Simulation summary

1. a-SiO$_{2}$ (4.1 OH/nm²), reaction [C6H4N3]* + MoCl5 → Cl* + [C6H4N3]MoCl4 at a full inhibitor layer of benzotriazole (bound by benzotriazole + OH* → C6H4N3* + H2O; 2.1 per nm²), less one molecule per cell,, 1.45 nm² supercell: HSE06-D3(BJ)//r2SCAN+rVV10 (remark: not checked against measurements; one patch of a glass that a learned potential made; the reference layer relaxed to a lower form; the slab has a lower form) E(adsorbed products) − E(separated reactants) -0.62 eV, reaction energy between isolated reactants and isolated products 0.63 eV
2. CH$_{2}$N(ads) → HCN(ads) + H(ads) on Ni-terminated δ-Ni$_{2}$Si(100) (axes b < a < c): optB88-vdW//rev-vdW-DF2 (remark: not checked against measurements) surface reaction energy ΔE, each adsorbate in its own cell 0.34 eV
3. CHCNCH(ads) → CHNC(ads) + CH(ads) on Ir(111): rev-vdW-DF2 (remark: not checked against measurements) surface reaction energy ΔE, each adsorbate in its own cell 0.04 eV
4. Al(111) with 0.9×10¹⁴ Br/cm² on its terrace, etch step *AlBr2 + *Br → AlBr3(g) (the Al is an adatom, and takes Br from the terrace), 1.10 nm² surface cell: rev-vdW-DF2//r2SCAN+rVV10 (remark: not checked against measurements) reaction energy with the separated products as the final state 1.14 eV, ΔE$_{rxn}$ (to adsorbed products) -0.30 eV, desorption energy of the volatile product 1.44 eV
5. reaction RuO(dmpd)* → RuO* + dmpd* on Ru(0001), dmpd: 2,4-dimethylpentadienyl: r2SCAN+rVV10//rev-vdW-DF2 (remark: this method puts whole depositions too far uphill) surface reaction energy ΔE, each adsorbate in its own cell 0.03 eV
6. bond scission of adsorbed (CH$_{3}$)$_{3}$CNH$_{2}$ that gives (CH$_{3}$)$_{3}$CNH* and H* on molybdenum (111): optB88-vdW//rev-vdW-DF2 (remark: not checked against measurements) surface reaction energy ΔE, each adsorbate in its own cell -0.75 eV
7. CHOH_ads → HCO_ads + H_ads on silicon-terminated NiSi$_{2}$(111): optB88-vdW//rev-vdW-DF2 (remark: not checked against measurements) surface reaction energy ΔE, each adsorbate in its own cell -0.59 eV
8. the reaction CH3CHC(O)CHCHCHCH* + O* → CH3CHC(O)CHCHCHC* + OH* on Rh(111): rev-vdW-DF2 (remark: not checked against measurements) surface reaction energy ΔE, each adsorbate in its own cell 0.19 eV
9. (2×1)-reconstructed Si(100) carrying one F on every dimer atom, etch step (*Si)2(*SiF)SiF + F2(g) → (*Si)(*SiF)SiF2 + *SiF (F2 breaking the Si-Si back bond), 1.18 nm² surface cell: rev-vdW-DF2//r2SCAN+rVV10 (remark: not checked against measurements) ΔE$_{rxn}$ (separated reactants → product) -6.79 eV
10. reaction Co(tmeda)Cl2* → Co(tmeda)Cl* + Cl* on Co/Si-terminated CoSi(100), tmeda: tetramethylethylenediamine: r2SCAN+rVV10//rev-vdW-DF2 (remark: this method puts whole depositions too far uphill; the energy of spin polarization is rev-vdW-DF2's; the slab's lower magnetic state isn't used) surface reaction energy ΔE, each adsorbate in its own cell 0.25 eV
11. (2×1)-reconstructed Si$_{0.5}$Ge$_{0.5}$(100) surface with each dimer atom terminated by one hydrogen atom, etch step (*Si)SiH3 + *Ge-H → *Si + *Ge + SiH4(g) (SiH4 leaving, with a neighbour's H; once the site has reacted with 2 H2), 1.22 nm² cell, at the silicon atom that initially has bonds of 1.48, 1.48 and 1.49 Å to hydrogen and 2.35 Å to silicon and loses the 2.35 Å bond: HSE06-D3(BJ)//r2SCAN+rVV10 with a ωB97M-V cluster correction (remark: r2SCAN+rVV10 missed its lab check on desorption; may include the relief of strain in an etched pit; one random arrangement of the alloy) reaction energy E$_{rxn}$ with the separated products as the final state 1.77 eV, desorption energy E$_{des}$ of the volatile product 0.32 eV
12. SiBr$_{3}$CH$_{3}$* → SiBr$_{2}$CH$_{3}$* + Br* on the Si-terminated C54-TiSi$_{2}$(111) surface: RPBE//rev-vdW-DF2 (remark: not checked against measurements) surface reaction energy ΔE, each adsorbate in its own cell -0.29 eV
13. bare TiN(100) surface, reaction SiMe(NMe2)3 → C7H20N3Si* + H* (by C-H scission, on the surface's metal atoms; SiMe(NMe2)3 = tris(dimethylamino)(methyl)silane), 1.16 nm² supercell: optB88-vdW//r2SCAN+rVV10 (remark: not checked against measurements) E(adsorbed products) − E(separated reactants) -0.75 eV
14. AlH(N(CH$_{3}$)$_{2}$)* → Al(N(CH$_{3}$)$_{2}$)* + H* on the Al/Rh-terminated RhAl(110) surface: RPBE//rev-vdW-DF2 (remark: this method puts whole depositions too far uphill) surface reaction energy ΔE, each adsorbate in its own cell -0.09 eV
15. reaction SiBr3Cl* → SiBr2Cl* + Br* on Si-terminated ZrSi2(021) (axes c < a < b): rev-vdW-DF2 (remark: not checked against measurements) surface reaction energy ΔE, each adsorbate in its own cell -1.84 eV
16. elementary step cyclo[C(CH$_{2}$CH$_{3}$)CH$_{2}$CH$_{2}$CH$_{2}$CH$_{2}$]* → cyclo[C(CH$_{2}$CH$_{3}$)CH$_{2}$CH$_{2}$CH$_{2}$CH]* + H* on the Al/Ir-terminated IrAl(110) surface: optB88-vdW//rev-vdW-DF2 (remark: not checked against measurements) surface reaction energy ΔE, each adsorbate in its own cell -0.69 eV
17. reaction Al(CH3CH(CH2)CH3)2* + ScCp2Cl* → Al(CH3CH(CH2)CH3)2Cl* + ScCp2* on Al/Sc-terminated Al3Sc(111): rev-vdW-DF2 (remark: this method puts whole depositions too far uphill) surface reaction energy ΔE, each adsorbate in its own cell 0.07 eV
18. the reaction Al(dmap)Cl2* → Al(dmap)Cl* + Cl* on Al/Ni-terminated NiAl(110), dmap: 1-dimethylamino-2-propoxide: r2SCAN+rVV10//rev-vdW-DF2 (remark: this method puts whole depositions too far uphill; an adsorbate has partly split) surface reaction energy ΔE, each adsorbate in its own cell 0.05 eV
19. loss of Cl from Al(CH$_{3}$CH(CH$_{2}$)CH$_{3}$)Cl* to form Al(CH$_{3}$CH(CH$_{2}$)CH$_{3}$)* and Cl* on the mixed Al/Co termination of CoAl(110): RPBE//rev-vdW-DF2 (remark: this method puts whole depositions too far uphill) surface reaction energy ΔE, each adsorbate in its own cell -0.24 eV
20. amorphous Al2O3 with 7.2 OH per nm², reaction PhPO3H2 → PC6H6O3* + H* (PhPO3H2 = phenylphosphonic acid), 1.11 nm² cell: r2SCAN+rVV10 (remark: not checked against measurements; one patch of a glass that a learned potential made; the slab has a lower form) E(adsorbed products) − E(separated reactants) -2.56 eV
21. SiHI_ads → SiI_ads + H_ads on silicon-terminated TaSi$_{2}$(10$\bar{1}$2): optB88-vdW//rev-vdW-DF2 (remark: not checked against measurements) surface reaction energy ΔE, each adsorbate in its own cell -0.29 eV
22. splitting of cyclo[CH$_{2}$CHCHCHCHCHCHCH] into cyclo[CCH$_{2}$CHCHCHCHCHCH] and atomic hydrogen on silicon-terminated PtSi(011) (all species adsorbed, axes b < a < c): RPBE//rev-vdW-DF2 (remark: not checked against measurements) surface reaction energy ΔE, each adsorbate in its own cell -0.68 eV
23. the reaction cyclo[CH(SiH)CHCHCHCH]* → (Cp)* + SiH* on Si-terminated hexagonal MoSi2(10-11): RPBE//rev-vdW-DF2 (remark: not checked against measurements) surface reaction energy ΔE, each adsorbate in its own cell 0.15 eV
24. OH-terminated disordered RuO$_{2}$ layer on Ru(0001) at 3.8 OH/nm², modelling native ruthenium oxide, reaction AcOH → OAc* + H* (by O-H scission; AcOH = acetic acid), 1.57 nm² supercell: rev-vdW-DF2//r2SCAN+rVV10 (remark: not checked against measurements; its electronic state is in doubt; one patch of a glass that a learned potential made) E(adsorbed products) − E(separated reactants) -1.23 eV
25. dissociation of Mo(HF)NF$_{2}$* into MoNF$_{2}$* and HF* on Mo/N-terminated β-Mo$_{2}$N(001): RPBE//rev-vdW-DF2 (remark: this method puts whole depositions too far uphill) surface reaction energy ΔE, each adsorbate in its own cell 0.14 eV
26. bare Cu(111), reaction C2F3O2* → C2F3O* + O* at a full inhibitor layer of CF3COOH (bound by CF3COOH → C2O2F3* + ½ H2; 6.1 per nm²), 1.48 nm² cell: r2SCAN+rVV10 (remark: this method missed its lab check on layers' densities and losses; other bonds change too; the products may lie far above their lowest places) reaction energy with products adsorbed 1.88 eV
27. amorphous HfO2 with 6.7 OH per nm², reaction [C4H4N]* + HfCl4 → Cl* + [C4H4N]HfCl3 at a full inhibitor layer of pyrrole (bound by pyrrole + OH* → C4H4N* + H2O; 3.3 per nm²), 1.19 nm² cell: HSE06-D3(BJ)//r2SCAN+rVV10 (remark: not checked against measurements; one patch of a glass that a learned potential made; other bonds change too) reaction energy between isolated reactants and isolated products -0.08 eV
28. the reaction NH2* + O* → NH* + OH* on Si-terminated CoSi2(111): rev-vdW-DF2 (remark: not checked against measurements) surface reaction energy ΔE, each adsorbate in its own cell 0.58 eV
29. the reaction HCO* → CH* + O* on Co(0001): rev-vdW-DF2 (remark: not checked against measurements) surface reaction energy ΔE, each adsorbate in its own cell -0.82 eV
30. the reaction Ta(CH3O)3(NH2)* → Ta(CH3O)3* + NH2* on N-terminated ε-TaN(10-11): RPBE//rev-vdW-DF2 (remark: this method puts whole depositions too far uphill) surface reaction energy ΔE, each adsorbate in its own cell -0.29 eV
31. clean GaAs(110), reaction Ga(CH3)3(g) → Ga(CH3)2* + CH3* (dissociative adsorption; Ga(CH3)2 goes to the As atom and CH3 to the Ga atom) at two bonded surface atoms (bare Ga and bare As), 1.35 nm² cell: HSE06-D3(BJ)//r2SCAN+rVV10 (remark: not checked against measurements) reaction energy ΔE, separated reactants → product -1.64 eV
32. SiH$_{3}$Cl* dissociation to SiH$_{2}$Cl* + H* on Si-terminated IrSi(011) (cell axes ordered b < a < c): rev-vdW-DF2 (remark: not checked against measurements) surface reaction energy ΔE, each adsorbate in its own cell -1.65 eV